Simulation summary

At the DFT-r2SCAN level, O at the N position (site 2 of 4) in HfZr5N6 [P2/m] (1-in-12 replacement) shows a substitution energy of -1.30 eV.